Relaxed structures from a DFT study of P at the coincidence interface of Rh(111) with Ti(0001)

They can include metastable forms and reference structures, such as a clean host or a free molecule. Learned potentials proposed many of the starting structures, and made any amorphous part.

A periodic cell (PRh95Ti52), relaxed in r2SCAN with the first 29 atoms held:
148
Lattice="10.749 0 0 -5.3745 9.3089 0 -5.3745 3.103 22.1486" pbc="T T T"
Ti -4.969 7.659 18.939
Ti -3.785 2.795 19.011
Ti -0.864 3.446 18.991
Ti 2.001 4.011 18.991
Ti 4.849 4.749 19.002
Ti -2.893 5.594 19.023
Ti 0.08 6.21 18.991
Ti 2.954 6.893 19.023
Ti -1.983 8.308 19.002
Ti 0.976 9.065 19.011
Ti -7.024 9.92 19.002
Ti -4.219 10.489 19.023
Ti -1.349 11.116 19.011
Rh 0.406 4.556 21.026
Rh -6.277 6.887 21.047
Rh -3.647 6.912 21.047
Rh -4.983 9.177 21.047
Rh -2.258 4.454 21.055
Rh -4.87 4.568 21.092
Rh 3.139 4.638 21.051
Rh -1.033 6.882 21.051
Rh 1.65 6.914 21.055
Rh -7.695 9.118 21.092
Rh -2.342 9.29 21.092
Rh -6.264 11.456 21.051
Rh -3.549 11.609 21.055
Rh 0.303 9.237 21.178
Rh -8.971 11.435 21.178
Rh -0.864 11.614 21.178
Rh 1.751 0.657 1.22
Rh 4.431 0.668 1.195
Rh 7.101 0.703 1.195
Rh 9.792 0.723 1.224
Rh 0.394 3.011 1.191
Rh 3.068 2.989 1.184
Rh 5.733 3.001 1.177
Rh 8.421 3.024 1.187
Rh -0.966 5.326 1.193
Rh 4.373 5.329 1.217
Rh 7.065 5.329 1.216
Rh 1.72 5.351 1.193
Rh -2.274 7.638 1.226
Rh 0.404 7.675 1.196
Rh 3.079 7.701 1.222
Rh 5.757 7.667 1.262
Rh 1.717 2.237 3.385
Rh 4.401 2.238 3.373
Rh -0.979 2.255 3.385
Rh 7.072 2.253 3.373
Rh 5.728 4.547 3.367
Rh -2.325 4.57 3.398
Rh 0.369 4.567 3.394
Rh 3.046 4.563 3.392
Rh -3.656 6.884 3.403
Rh -0.964 6.884 3.401
Rh 1.716 6.895 3.4
Rh 4.392 6.895 3.405
Rh -5.001 9.222 3.403
Rh -2.296 9.21 3.383
Rh 0.375 9.216 3.398
Rh 3.05 9.236 3.387
Rh 0.369 1.496 5.545
Rh 3.071 1.479 5.545
Rh 8.396 1.468 5.537
Rh 5.721 1.469 5.582
Rh -0.985 3.794 5.584
Rh 1.716 3.809 5.585
Rh 4.391 3.8 5.578
Rh 7.067 3.781 5.577
Rh -2.325 6.104 5.59
Rh 0.35 6.125 5.595
Rh 3.026 6.132 5.592
Rh 5.728 6.093 5.56
Rh -1.005 8.444 5.589
Rh 4.399 8.449 5.619
Rh -3.679 8.455 5.598
Rh 1.686 8.456 5.586
P -4.988 7.476 7.456
Rh -6.411 10.099 7.661
Rh -3.618 10.1 7.689
Rh -2.327 3.014 7.774
Rh 3.044 3.048 7.788
Rh 5.707 3.031 7.786
Rh 0.372 3.06 7.774
Rh -3.68 5.306 7.802
Rh -1.006 5.335 7.796
Rh 1.682 5.368 7.793
Rh 4.379 5.425 7.806
Rh -2.415 7.629 7.789
Rh 0.308 7.659 7.787
Rh 2.988 7.703 7.778
Rh -1.011 9.974 7.781
Rh 1.668 10.014 7.775
Rh -5.033 8.963 9.426
Rh -0.872 2.141 10.014
Rh 3.061 9.282 9.993
Rh 1.753 2.135 10.061
Rh 4.369 2.179 10.075
Rh 7.026 2.215 10.072
Rh -2.363 4.438 10.098
Rh 0.345 4.532 10.093
Rh 5.601 4.505 10.077
Rh 2.992 4.571 10.086
Rh -3.827 6.766 10.128
Rh -1.109 6.8 10.098
Rh 1.592 6.938 10.075
Rh 4.255 6.933 10.107
Rh -2.427 9.093 10.082
Rh 0.303 9.227 10.078
Ti -5.299 9.284 11.808
Ti -2.034 2.151 12.079
Ti 0.812 2.88 12.118
Ti 3.812 3.515 12.134
Ti -3.96 4.335 12.122
Ti 1.765 5.637 12.124
Ti -0.229 7.878 12.103
Ti 2.601 8.425 12.12
Ti -1.124 5.049 12.152
Ti 4.723 6.324 12.214
Ti -3.055 7.229 12.202
Ti -2.357 10.088 12.155
Ti 0.536 10.735 12.167
Ti -6.9 9.782 14.315
Ti -4.089 10.452 14.326
Ti -3.634 2.632 14.428
Ti -0.779 3.346 14.399
Ti 2.144 4.019 14.393
Ti 5.048 4.703 14.446
Ti -2.848 5.493 14.416
Ti 0.093 6.216 14.38
Ti 2.953 6.88 14.423
Ti -4.885 7.704 14.354
Ti 0.947 9.078 14.417
Ti -1.153 11.207 14.449
Ti -1.909 8.367 14.451
Ti 0.841 2.841 16.735
Ti -4.085 4.335 16.726
Ti -1.216 5.059 16.742
Ti 1.698 5.717 16.743
Ti -6.148 6.429 16.689
Ti -3.27 7.188 16.7
Ti -0.338 7.905 16.742
Ti 2.568 8.589 16.702
Ti -5.371 9.336 16.673
Ti -2.521 10.028 16.708
Ti -7.443 11.45 16.73
Ti 3.751 3.568 16.751
Ti 0.433 10.748 16.772

A periodic cell (PRh96Ti52), relaxed in r2SCAN with the first 29 atoms held:
149
Lattice="10.749 0 0 -5.3745 9.3089 0 -5.3745 3.103 22.1486" pbc="T T T"
Ti -4.969 7.659 18.939
Ti -3.785 2.795 19.011
Ti -0.864 3.446 18.991
Ti 2.001 4.011 18.991
Ti 4.849 4.749 19.002
Ti -2.893 5.594 19.023
Ti 0.08 6.21 18.991
Ti 2.954 6.893 19.023
Ti -1.983 8.308 19.002
Ti 0.976 9.065 19.011
Ti -7.024 9.92 19.002
Ti -4.219 10.489 19.023
Ti -1.349 11.116 19.011
Rh 0.406 4.556 21.026
Rh -6.277 6.887 21.047
Rh -3.647 6.912 21.047
Rh -4.983 9.177 21.047
Rh -2.258 4.454 21.055
Rh -4.87 4.568 21.092
Rh 3.139 4.638 21.051
Rh -1.033 6.882 21.051
Rh 1.65 6.914 21.055
Rh -7.695 9.118 21.092
Rh -2.342 9.29 21.092
Rh -6.264 11.456 21.051
Rh -3.549 11.609 21.055
Rh 0.303 9.237 21.178
Rh -8.971 11.435 21.178
Rh -0.864 11.614 21.178
Rh 1.788 0.635 1.212
Rh 4.467 0.644 1.184
Rh 7.138 0.684 1.191
Rh 9.828 0.701 1.222
Rh 0.428 2.988 1.188
Rh 3.105 2.961 1.183
Rh 5.773 2.976 1.189
Rh 8.457 2.999 1.191
Rh -0.936 5.302 1.19
Rh 1.755 5.326 1.192
Rh 4.413 5.299 1.222
Rh 7.098 5.303 1.218
Rh -2.241 7.614 1.216
Rh 0.438 7.653 1.188
Rh 3.114 7.68 1.218
Rh 5.793 7.643 1.256
Rh -0.919 2.216 3.39
Rh 1.769 2.195 3.38
Rh 4.45 2.188 3.372
Rh 7.139 2.207 3.387
Rh -2.268 4.526 3.39
Rh 0.42 4.526 3.388
Rh 3.096 4.517 3.385
Rh 5.784 4.517 3.392
Rh -3.603 6.847 3.4
Rh -0.91 6.846 3.384
Rh 1.768 6.857 3.388
Rh 4.448 6.855 3.398
Rh -4.944 9.191 3.399
Rh -2.25 9.173 3.378
Rh 0.432 9.184 3.379
Rh 3.115 9.2 3.39
Rh 0.441 1.426 5.569
Rh 3.125 1.425 5.566
Rh 5.804 1.414 5.567
Rh 8.495 1.414 5.579
Rh -0.916 3.737 5.584
Rh 4.461 3.735 5.564
Rh 7.148 3.725 5.581
Rh 1.768 3.751 5.574
Rh -2.26 6.054 5.575
Rh 0.415 6.072 5.574
Rh 3.104 6.071 5.557
Rh 5.805 6.06 5.564
Rh -3.586 8.4 5.558
Rh -0.921 8.397 5.561
Rh 1.759 8.408 5.561
Rh 4.468 8.405 5.558
Rh 4.451 5.287 7.719
Rh -4.92 7.619 7.712
Rh 3.109 7.633 7.693
Rh -3.567 9.956 7.746
Rh -2.238 2.935 7.796
Rh 5.804 2.938 7.784
Rh 0.443 2.964 7.774
Rh 3.111 2.981 7.757
Rh -3.598 5.232 7.754
Rh -0.916 5.265 7.777
Rh 1.749 5.298 7.755
Rh -2.26 7.578 7.753
Rh 0.411 7.617 7.762
Rh -6.249 9.949 7.762
Rh -0.91 9.935 7.759
Rh 1.795 9.947 7.775
Rh 4.51 6.842 9.829
Rh 1.748 6.884 9.939
Rh 4.45 2.139 10.025
Rh 3.114 4.574 10
Rh -3.644 6.719 9.965
Rh -4.796 9.128 9.993
Rh -2.183 9.084 10.021
Rh 3.172 9.177 9.967
Rh -0.81 2.123 10.068
Rh 1.849 2.199 10.079
Rh -2.265 4.408 10.057
Rh 5.741 4.444 10.053
Rh 0.427 4.494 10.102
Rh -0.956 6.782 10.073
Rh 0.427 9.191 10.057
Rh 7.135 2.123 10.167
P 3.258 7.479 11.646
Ti -2.027 2.356 12.141
Ti 3.564 3.578 12.11
Ti -3.878 4.312 12.138
Ti 1.581 5.695 12.077
Ti -3.202 7.373 12.113
Ti -0.431 8.069 12.129
Ti -5.696 9.268 12.118
Ti -2.7 10.128 12.095
Ti 5.53 1.74 12.248
Ti 0.71 2.921 12.187
Ti -1.176 5.202 12.153
Ti 4.999 6.055 12.168
Ti 2.009 9.296 12.265
Ti 2.968 7.095 14.113
Ti -0.9 3.507 14.423
Ti 2.038 4.196 14.406
Ti -2.944 5.606 14.383
Ti 0.016 6.376 14.396
Ti -4.919 7.678 14.381
Ti -2.09 8.43 14.427
Ti -7.05 9.966 14.449
Ti -4.241 10.514 14.381
Ti -3.704 2.645 14.462
Ti 4.953 4.642 14.46
Ti 0.67 9.223 14.546
Ti -1.458 11.289 14.469
Ti -6.252 6.458 16.644
Ti 0.785 2.882 16.724
Ti -4.112 4.396 16.716
Ti -1.252 5.108 16.744
Ti 1.681 5.82 16.712
Ti -3.314 7.213 16.717
Ti 2.515 8.575 16.668
Ti -5.42 9.349 16.705
Ti -2.571 10.037 16.724
Ti 3.687 3.588 16.769
Ti -0.445 7.944 16.773
Ti 0.361 10.833 16.782
Ti -7.493 11.502 16.762

A slab (PRh96Ti52, net moment 14.8 μB), relaxed in r2SCAN with the first 29 atoms held:
149
Lattice="10.749 0 0 -5.3745 9.3089 0 0 0 32.92" pbc="T T F"
Ti 9.1 0.612 13.345
Ti -0.865 3.447 13.334
Ti 2.001 4.011 13.334
Ti 4.849 4.749 13.345
Ti 0.08 6.211 13.334
Ti 5.78 7.66 13.281
Ti -1.983 8.309 13.345
Ti 1.156 1.181 13.366
Ti 4.026 1.808 13.354
Ti 6.964 2.796 13.354
Ti -2.893 5.595 13.366
Ti 2.954 6.894 13.366
Ti 0.976 9.066 13.354
Rh -0.889 2.148 15.394
Rh 1.826 2.3 15.398
Rh -2.259 4.455 15.398
Rh 0.405 4.557 15.369
Rh 3.139 4.639 15.394
Rh 5.879 4.569 15.435
Rh -3.647 6.913 15.39
Rh -1.033 6.882 15.394
Rh 1.649 6.914 15.398
Rh 4.472 6.888 15.39
Rh 3.054 9.119 15.435
Rh -4.983 9.178 15.39
Rh -2.342 9.291 15.435
Rh 7.153 2.127 15.521
Rh 4.511 2.305 15.521
Rh 0.302 9.237 15.521
P 4.791 2.567 4.943
Ti 3.087 0.938 6.266
Ti 6.431 4.118 6.332
Ti 0.046 0.037 6.521
Ti 8.68 2.179 6.526
Ti 0.768 2.94 6.549
Ti -1.287 4.986 6.525
Ti 4.596 6.458 6.532
Ti -3.361 7.218 6.543
Ti -0.385 7.856 6.526
Ti 2.564 8.556 6.538
Ti 1.589 5.787 6.574
Ti 5.859 1.306 6.665
Ti 3.585 3.67 6.679
Ti 1.354 1.217 8.601
Ti -2.971 5.466 8.601
Ti -2.053 8.466 8.598
Ti 9.088 0.539 8.676
Ti 7.041 2.693 8.72
Ti -0.849 3.325 8.73
Ti 5.022 4.808 8.709
Ti -0.096 6.22 8.713
Ti 2.927 6.881 8.695
Ti 5.738 7.7 8.719
Ti 4.132 1.888 8.768
Ti 1.967 4.112 8.787
Ti 0.892 8.97 8.764
Ti -0.03 0.068 11.049
Ti 2.816 0.702 11.031
Ti 6.63 4.377 11.045
Ti -3.263 7.187 11.03
Ti 5.8 1.453 11.107
Ti 8.631 2.16 11.104
Ti 0.801 2.844 11.098
Ti 3.729 3.587 11.075
Ti -1.271 5.049 11.091
Ti 1.65 5.768 11.1
Ti 4.538 6.426 11.066
Ti -0.424 7.932 11.091
Ti 2.55 8.565 11.071
Rh 8.499 1.429 17.715
Rh 0.43 1.467 17.683
Rh 3.104 1.492 17.711
Rh 5.782 1.454 17.75
Rh -0.917 3.767 17.689
Rh 1.753 3.805 17.689
Rh 4.445 3.82 17.715
Rh 7.153 3.753 17.712
Rh -2.28 6.082 17.683
Rh 0.385 6.099 17.689
Rh 3.072 6.122 17.683
Rh 5.794 6.108 17.684
Rh -3.629 8.447 17.683
Rh -0.973 8.422 17.715
Rh 1.714 8.425 17.711
Rh 4.431 8.426 17.683
Rh 1.757 0.681 19.881
Rh 4.431 0.679 19.898
Rh 7.127 0.671 19.898
Rh 9.826 0.669 19.88
Rh 0.417 3.003 19.879
Rh 3.101 3.021 19.887
Rh 5.787 3.009 19.898
Rh 8.48 2.991 19.888
Rh -0.943 5.325 19.879
Rh 1.747 5.341 19.879
Rh 4.439 5.348 19.88
Rh 7.125 5.326 19.881
Rh -2.295 7.653 19.88
Rh 0.39 7.657 19.887
Rh 3.089 7.663 19.881
Rh 5.782 7.66 19.878
Rh -0.931 2.23 22.082
Rh 1.752 2.23 22.083
Rh 4.438 2.232 22.088
Rh 7.129 2.229 22.088
Rh -2.279 4.556 22.083
Rh 0.408 4.557 22.078
Rh 3.093 4.56 22.082
Rh 5.782 4.562 22.086
Rh -3.624 6.884 22.084
Rh -0.937 6.88 22.082
Rh 1.751 6.883 22.082
Rh 4.44 6.885 22.084
Rh -4.966 9.21 22.085
Rh -2.283 9.208 22.086
Rh 0.407 9.208 22.088
Rh 3.1 9.209 22.086
Rh 0.408 1.453 24.266
Rh 3.093 1.453 24.265
Rh 5.781 1.454 24.264
Rh 8.47 1.453 24.264
Rh -0.937 3.78 24.264
Rh 1.75 3.782 24.264
Rh 4.437 3.783 24.264
Rh 7.124 3.782 24.265
Rh -2.283 6.107 24.266
Rh 0.405 6.108 24.264
Rh 3.094 6.11 24.266
Rh 5.78 6.11 24.269
Rh -3.625 8.434 24.269
Rh -0.939 8.434 24.264
Rh 1.751 8.435 24.265
Rh 4.438 8.435 24.268
Rh 1.756 0.677 26.421
Rh 4.442 0.677 26.419
Rh 7.129 0.679 26.419
Rh 9.817 0.68 26.421
Rh 0.412 3.006 26.418
Rh 3.098 3.005 26.419
Rh 5.784 3.005 26.419
Rh 8.472 3.005 26.418
Rh -0.933 5.33 26.418
Rh 1.753 5.333 26.418
Rh 4.439 5.333 26.421
Rh 7.127 5.331 26.421
Rh -2.276 7.657 26.421
Rh 0.41 7.659 26.419
Rh 3.097 7.662 26.422
Rh 5.785 7.66 26.423

A slab (PRh96Ti52, net moment 14.7 μB), relaxed in r2SCAN with the first 29 atoms held:
149
Lattice="10.749 0 0 -5.3745 9.3089 0 0 0 32.92" pbc="T T F"
Ti 9.1 0.612 13.345
Ti -0.865 3.447 13.334
Ti 2.001 4.011 13.334
Ti 4.849 4.749 13.345
Ti 0.08 6.211 13.334
Ti 5.78 7.66 13.281
Ti -1.983 8.309 13.345
Ti 1.156 1.181 13.366
Ti 4.026 1.808 13.354
Ti 6.964 2.796 13.354
Ti -2.893 5.595 13.366
Ti 2.954 6.894 13.366
Ti 0.976 9.066 13.354
Rh -0.889 2.148 15.394
Rh 1.826 2.3 15.398
Rh -2.259 4.455 15.398
Rh 0.405 4.557 15.369
Rh 3.139 4.639 15.394
Rh 5.879 4.569 15.435
Rh -3.647 6.913 15.39
Rh -1.033 6.882 15.394
Rh 1.649 6.914 15.398
Rh 4.472 6.888 15.39
Rh 3.054 9.119 15.435
Rh -4.983 9.178 15.39
Rh -2.342 9.291 15.435
Rh 7.153 2.127 15.521
Rh 4.511 2.305 15.521
Rh 0.302 9.237 15.521
P 9.741 1.17 4.948
Ti 2.669 8.834 6.266
Ti 0.643 2.703 6.353
Ti 2.914 0.74 6.505
Ti 5.738 1.523 6.544
Ti 3.667 3.541 6.53
Ti 6.546 4.375 6.549
Ti 4.561 6.428 6.506
Ti -3.213 7.132 6.534
Ti -0.332 7.93 6.534
Ti -1.191 5.049 6.553
Ti 1.605 5.771 6.558
Ti -5.306 9.193 6.64
Ti 8.542 2.273 6.69
Ti 2.01 4.039 8.626
Ti 2.902 7.063 8.589
Ti 0.948 9.134 8.621
Ti 9.099 0.491 8.749
Ti 1.281 1.246 8.693
Ti 4.121 1.874 8.734
Ti -0.759 3.39 8.727
Ti 4.856 4.791 8.695
Ti -2.879 5.444 8.696
Ti -0.036 6.285 8.738
Ti 5.841 7.535 8.733
Ti -2.068 8.406 8.671
Ti 6.901 2.708 8.79
Ti -0.013 0.036 11.038
Ti 2.496 8.562 11.029
Ti 2.827 0.703 11.081
Ti 5.789 1.436 11.122
Ti 8.645 2.205 11.074
Ti 0.815 2.869 11.078
Ti 3.713 3.555 11.087
Ti 6.592 4.403 11.071
Ti -1.257 5.057 11.102
Ti 1.699 5.729 11.072
Ti 4.516 6.444 11.054
Ti -3.252 7.187 11.057
Ti -0.389 7.96 11.085
Rh 8.499 1.429 17.714
Rh 0.43 1.467 17.683
Rh 3.104 1.492 17.711
Rh 5.781 1.454 17.749
Rh -0.917 3.766 17.689
Rh 1.753 3.805 17.688
Rh 4.444 3.82 17.714
Rh 7.153 3.753 17.712
Rh -2.28 6.082 17.683
Rh 0.385 6.098 17.689
Rh 3.071 6.122 17.682
Rh 5.794 6.108 17.683
Rh -3.629 8.447 17.683
Rh -0.973 8.422 17.714
Rh 1.713 8.425 17.711
Rh 4.431 8.426 17.683
Rh 1.757 0.681 19.881
Rh 4.431 0.68 19.898
Rh 7.127 0.671 19.898
Rh 9.826 0.669 19.88
Rh 0.417 3.004 19.878
Rh 3.101 3.022 19.887
Rh 5.787 3.009 19.898
Rh 8.48 2.992 19.887
Rh -0.943 5.325 19.879
Rh 1.747 5.342 19.878
Rh 4.439 5.349 19.879
Rh 7.125 5.326 19.881
Rh -2.295 7.653 19.88
Rh 0.39 7.657 19.887
Rh 3.089 7.663 19.881
Rh 5.782 7.66 19.877
Rh -0.931 2.23 22.082
Rh 1.752 2.23 22.082
Rh 4.438 2.232 22.088
Rh 7.129 2.23 22.088
Rh -2.279 4.556 22.082
Rh 0.408 4.557 22.078
Rh 3.093 4.56 22.082
Rh 5.782 4.562 22.086
Rh -3.624 6.884 22.084
Rh -0.937 6.881 22.082
Rh 1.751 6.884 22.082
Rh 4.439 6.885 22.084
Rh -4.966 9.21 22.084
Rh -2.283 9.208 22.086
Rh 0.407 9.209 22.088
Rh 3.1 9.209 22.085
Rh 0.408 1.453 24.265
Rh 3.093 1.454 24.264
Rh 5.781 1.454 24.263
Rh 8.47 1.453 24.263
Rh -0.937 3.78 24.263
Rh 1.75 3.782 24.263
Rh 4.437 3.783 24.263
Rh 7.124 3.782 24.264
Rh -2.283 6.108 24.265
Rh 0.405 6.109 24.263
Rh 3.093 6.11 24.265
Rh 5.78 6.11 24.268
Rh -3.625 8.435 24.268
Rh -0.939 8.435 24.263
Rh 1.75 8.435 24.264
Rh 4.438 8.436 24.268
Rh 1.756 0.678 26.42
Rh 4.442 0.677 26.418
Rh 7.128 0.679 26.418
Rh 9.817 0.68 26.419
Rh 0.412 3.006 26.417
Rh 3.098 3.006 26.418
Rh 5.784 3.005 26.418
Rh 8.472 3.005 26.417
Rh -0.933 5.331 26.417
Rh 1.753 5.333 26.417
Rh 4.439 5.333 26.419
Rh 7.127 5.331 26.42
Rh -2.276 7.657 26.419
Rh 0.41 7.659 26.417
Rh 3.097 7.662 26.42
Rh 5.785 7.66 26.422

A slab (PRh96Ti52, net moment 13.9 μB), relaxed in r2SCAN with the first 29 atoms held:
149
Lattice="10.749 0 0 -5.3745 9.3089 0 0 0 32.92" pbc="T T F"
Ti 9.1 0.612 13.345
Ti -0.865 3.447 13.334
Ti 2.001 4.011 13.334
Ti 4.849 4.749 13.345
Ti 0.08 6.211 13.334
Ti 5.78 7.66 13.281
Ti -1.983 8.309 13.345
Ti 1.156 1.181 13.366
Ti 4.026 1.808 13.354
Ti 6.964 2.796 13.354
Ti -2.893 5.595 13.366
Ti 2.954 6.894 13.366
Ti 0.976 9.066 13.354
Rh -0.889 2.148 15.394
Rh 1.826 2.3 15.398
Rh -2.259 4.455 15.398
Rh 0.405 4.557 15.369
Rh 3.139 4.639 15.394
Rh 5.879 4.569 15.435
Rh -3.647 6.913 15.39
Rh -1.033 6.882 15.394
Rh 1.649 6.914 15.398
Rh 4.472 6.888 15.39
Rh 3.054 9.119 15.435
Rh -4.983 9.178 15.39
Rh -2.342 9.291 15.435
Rh 7.153 2.127 15.521
Rh 4.511 2.305 15.521
Rh 0.302 9.237 15.521
Ti 10.731 0.024 6.503
Ti 2.889 0.734 6.499
Ti 5.779 1.454 6.528
Ti 8.659 2.18 6.524
Ti 0.811 2.887 6.525
Ti 3.709 3.585 6.525
Ti 6.602 4.317 6.499
Ti -1.245 5.039 6.525
Ti 1.647 5.743 6.525
Ti 4.542 6.457 6.504
Ti -3.31 7.19 6.503
Ti -0.406 7.904 6.525
Ti 2.473 8.619 6.499
Ti 9.085 0.504 8.676
Ti 1.243 1.201 8.671
Ti 4.119 1.907 8.696
Ti 7.002 2.664 8.696
Ti -0.841 3.36 8.694
Ti 2.062 4.076 8.694
Ti 4.948 4.79 8.677
Ti -2.92 5.508 8.671
Ti -0.008 6.232 8.694
Ti 2.89 6.959 8.671
Ti 5.779 7.659 8.666
Ti -2.07 8.373 8.676
Ti 0.842 9.098 8.696
Ti 10.715 0.035 11.051
Ti 2.834 0.719 11.065
Ti 5.779 1.454 11.115
Ti 8.638 2.177 11.088
Ti 0.798 2.865 11.091
Ti 3.724 3.567 11.088
Ti 6.616 4.372 11.064
Ti -1.257 5.063 11.091
Ti 1.675 5.743 11.091
Ti 4.541 6.438 11.051
Ti -3.291 7.199 11.05
Ti -0.398 7.926 11.088
Ti 2.514 8.579 11.065
Rh 8.498 1.43 17.718
Rh 0.43 1.467 17.682
Rh 3.104 1.491 17.711
Rh -0.918 3.766 17.688
Rh 1.753 3.806 17.687
Rh 4.445 3.82 17.714
Rh 7.153 3.753 17.716
Rh -2.28 6.082 17.683
Rh 0.385 6.098 17.687
Rh 3.071 6.122 17.681
Rh 5.794 6.109 17.683
Rh -3.629 8.447 17.682
Rh -0.973 8.421 17.714
Rh 1.713 8.425 17.71
Rh 4.431 8.426 17.683
Rh 5.782 1.454 17.753
Rh 1.757 0.68 19.881
Rh 4.428 0.678 19.897
Rh 7.127 0.669 19.9
Rh 9.83 0.668 19.879
Rh 0.419 3.004 19.878
Rh 3.099 3.022 19.886
Rh 5.783 3.011 19.901
Rh 8.482 2.993 19.89
Rh -0.942 5.327 19.878
Rh 1.747 5.342 19.878
Rh 7.125 5.33 19.881
Rh 4.438 5.351 19.879
Rh -2.295 7.653 19.88
Rh 0.389 7.655 19.887
Rh 3.09 7.662 19.88
Rh 5.782 7.661 19.878
Rh -0.936 2.233 22.076
Rh 1.751 2.23 22.085
Rh 4.441 2.236 22.082
Rh 7.129 2.23 22.096
Rh -2.278 4.552 22.076
Rh 0.406 4.556 22.077
Rh 3.094 4.56 22.082
Rh 5.782 4.558 22.08
Rh -3.624 6.881 22.084
Rh -0.938 6.881 22.084
Rh 1.751 6.886 22.082
Rh 4.44 6.886 22.086
Rh -4.969 9.213 22.085
Rh -2.281 9.21 22.086
Rh 0.411 9.211 22.082
Rh 3.096 9.211 22.08
Rh 0.409 1.442 24.267
Rh 3.092 1.443 24.266
Rh 8.475 1.45 24.262
Rh 5.775 1.451 24.262
Rh -0.937 3.782 24.262
Rh 1.75 3.778 24.259
Rh 4.435 3.784 24.263
Rh 7.123 3.789 24.263
Rh -2.292 6.115 24.267
Rh 0.401 6.111 24.259
Rh 3.097 6.113 24.261
Rh 5.789 6.117 24.27
Rh -3.625 8.435 24.261
Rh -0.95 8.44 24.265
Rh 1.751 8.434 24.264
Rh 4.45 8.44 24.27
Rh 4.468 0.693 26.415
Rh 7.128 0.68 26.413
Rh 9.79 0.697 26.416
Rh 0.407 3.017 26.419
Rh 3.102 3.017 26.42
Rh 5.784 3.006 26.413
Rh 8.471 3.005 26.413
Rh -0.926 5.322 26.419
Rh 1.753 5.334 26.409
Rh 4.432 5.325 26.422
Rh 7.127 5.301 26.417
Rh 0.422 7.657 26.42
Rh 3.087 7.662 26.423
Rh 1.754 0.755 26.503
Rh -2.209 7.62 26.501
Rh 5.72 7.623 26.505
P -3.615 8.436 28.025

A slab (PRh95Ti52, net moment 17.5 μB), relaxed in r2SCAN with the first 29 atoms held:
148
Lattice="10.749 0 0 -5.3745 9.3089 0 0 0 32.92" pbc="T T F"
Ti 9.1 0.612 13.345
Ti -0.865 3.447 13.334
Ti 2.001 4.011 13.334
Ti 4.849 4.749 13.345
Ti 0.08 6.211 13.334
Ti 5.78 7.66 13.281
Ti -1.983 8.309 13.345
Ti 1.156 1.181 13.366
Ti 4.026 1.808 13.354
Ti 6.964 2.796 13.354
Ti -2.893 5.595 13.366
Ti 2.954 6.894 13.366
Ti 0.976 9.066 13.354
Rh -0.889 2.148 15.394
Rh 1.826 2.3 15.398
Rh -2.259 4.455 15.398
Rh 0.405 4.557 15.369
Rh 3.139 4.639 15.394
Rh 5.879 4.569 15.435
Rh -3.647 6.913 15.39
Rh -1.033 6.882 15.394
Rh 1.649 6.914 15.398
Rh 4.472 6.888 15.39
Rh 3.054 9.119 15.435
Rh -4.983 9.178 15.39
Rh -2.342 9.291 15.435
Rh 7.153 2.127 15.521
Rh 4.511 2.305 15.521
Rh 0.302 9.237 15.521
Ti 10.731 0.023 6.503
Ti 2.889 0.734 6.498
Ti 5.779 1.454 6.528
Ti 8.659 2.18 6.524
Ti 0.811 2.887 6.525
Ti 3.709 3.584 6.524
Ti 6.602 4.316 6.499
Ti -1.244 5.039 6.525
Ti 1.648 5.742 6.524
Ti 4.542 6.456 6.503
Ti -3.31 7.189 6.504
Ti -0.405 7.904 6.524
Ti 2.474 8.618 6.499
Ti 9.086 0.504 8.676
Ti 1.244 1.201 8.671
Ti 4.119 1.906 8.696
Ti 7.002 2.664 8.696
Ti -0.841 3.36 8.694
Ti 2.063 4.075 8.694
Ti 4.948 4.79 8.676
Ti -2.919 5.508 8.671
Ti -0.007 6.232 8.694
Ti 2.891 6.958 8.671
Ti 5.779 7.659 8.667
Ti -2.07 8.373 8.676
Ti 0.843 9.098 8.695
Ti 10.714 0.035 11.051
Ti 2.834 0.719 11.065
Ti 5.779 1.453 11.115
Ti 8.638 2.177 11.088
Ti 0.798 2.865 11.091
Ti 3.724 3.568 11.088
Ti 6.616 4.372 11.065
Ti -1.257 5.062 11.091
Ti 1.675 5.743 11.091
Ti 4.541 6.437 11.051
Ti -3.291 7.199 11.051
Ti -0.398 7.926 11.088
Ti 2.514 8.579 11.065
Rh 8.498 1.429 17.713
Rh 0.429 1.467 17.681
Rh 3.104 1.491 17.712
Rh -0.919 3.767 17.704
Rh 1.752 3.805 17.688
Rh 4.443 3.82 17.713
Rh 7.152 3.754 17.71
Rh -2.281 6.082 17.682
Rh 0.384 6.098 17.687
Rh 3.07 6.121 17.681
Rh 5.794 6.107 17.682
Rh -3.63 8.446 17.682
Rh -0.973 8.421 17.715
Rh 1.713 8.424 17.71
Rh 4.431 8.425 17.682
Rh 5.781 1.453 17.75
Rh 1.758 0.678 19.882
Rh 4.431 0.68 19.904
Rh 7.125 0.669 19.898
Rh 9.826 0.666 19.878
Rh 0.416 3.003 19.879
Rh 3.103 3.021 19.887
Rh 5.783 3.01 19.899
Rh 8.479 2.991 19.889
Rh -0.944 5.325 19.879
Rh 1.748 5.343 19.877
Rh 4.439 5.349 19.878
Rh 7.122 5.328 19.88
Rh -2.296 7.656 19.881
Rh 0.391 7.661 19.887
Rh 3.089 7.663 19.879
Rh 5.781 7.66 19.875
Rh -0.932 2.23 22.088
Rh 1.737 2.239 22.059
Rh 4.436 2.234 22.09
Rh 7.142 2.237 22.066
Rh -2.28 4.556 22.088
Rh 0.406 4.556 22.083
Rh 3.09 4.559 22.081
Rh 5.783 4.56 22.085
Rh -3.623 6.884 22.084
Rh -0.938 6.864 22.059
Rh 1.747 6.883 22.081
Rh 4.439 6.885 22.083
Rh -4.966 9.212 22.084
Rh -2.286 9.208 22.089
Rh 0.405 9.208 22.09
Rh 3.099 9.21 22.085
Rh 0.414 1.454 24.262
Rh 3.097 1.452 24.279
Rh 5.776 1.452 24.278
Rh 8.463 1.454 24.26
Rh -0.938 3.78 24.277
Rh 1.751 3.776 24.259
Rh 4.437 3.794 24.261
Rh 7.122 3.775 24.261
Rh -2.278 6.112 24.262
Rh 0.4 6.114 24.26
Rh 3.091 6.11 24.266
Rh 5.783 6.107 24.269
Rh -3.634 8.429 24.267
Rh -0.938 8.441 24.279
Rh 1.759 8.431 24.263
Rh 4.438 8.438 24.27
P 4.425 0.674 26.174
Rh 1.762 0.67 26.435
Rh 7.125 0.674 26.43
Rh 9.815 0.679 26.424
Rh 0.42 3.001 26.417
Rh 3.102 3.013 26.429
Rh 5.776 3.009 26.431
Rh 8.462 3 26.419
Rh -0.934 5.341 26.418
Rh 1.751 5.335 26.421
Rh 4.436 5.333 26.425
Rh 7.123 5.331 26.425
Rh -2.283 7.658 26.433
Rh 0.414 7.663 26.43
Rh 3.095 7.662 26.425
Rh 5.786 7.662 26.427
